DFT results

crystal & case & theory & remark & maximum restoring force on HfF4 [eV/Å] & height gain of the HfF4 at peak restoring force [Å] & HfF4 exit angle relative to the normal as it clears the surface [degrees] & lateral KE of the ejected HfF4 as it comes clear [eV] & internal kinetic energy E_kin,int of HfF4 on clearing the surface [eV] & kinetic energy of the substrate when the HfF4 group clears the surface [eV] \\
\hline
F-substituted a-HfO2 that started with 6.7 OH per nm², with 6.7 F per nm² replacing OH & recoil ejection of HfF4 from the surface, 11.78 eV outward normal kick, whole HfF4 moiety with shared ligands, anchored by 2 Hf-O and 3 F-Hf bonds, Hf 1.90 Å below the highest atom, 1.19 nm² cell, 0 K, 1 trajectory & r²SCAN molecular dynamics & may be off, as the trajectory didn't conserve energy well; a learned potential made the glass & 6.70 & 0.57 & 50 & 0.60 & 1.08 & 1.52 \\